Q: What does MS0 give for BaSrSn2O4 (Pmm2)?
A: The hole conductivity effective mass (directional harmonic mean) is 1.550 m_0 and the mixing energy relative to SrSnO2 and BaSnO2 in the Pmmn structure is 14.00 meV/atom.

Task: estimate the rVV10 result for WMoTe4 (Cmm2, #35) (remark: without LO-TO splitting).
Answer: top zone-centre optical mode 262 cm-1

Q: What does r2SCAN+rVV10 give for Sn3GeTe4 (Amm2, #38)?
A: The V/N is 31.2 Å^3/atom.

Task: estimate the SevenNet-l3i5 (machine-learned potential) result for Zn4S3Te (I-42m).
Answer: shear modulus (VRH average) 24.22 GPa, VRH Young's modulus 64.29 GPa, elastic modulus C11 81.38 GPa, elastic modulus C12 51.71 GPa, elastic modulus C13 52.30 GPa and elastic modulus C33 82.96 GPa